Calculated properties

r²SCAN gives K6BaO4 (P63mc) an electrons per atom (filled shells, K 3p) of 6.0, a band centre from the valence band top (filled shells, K 3p) of -13.57 eV, an electrons per atom (filled shells, Ba 5p) of 5.9, a band centre from the valence band top (filled shells, Ba 5p) of -10.67 eV, an electrons per atom (filled shells, O 2p) of 5.4 and a band centre from the valence band top (filled shells, O 2p) of -0.57 eV.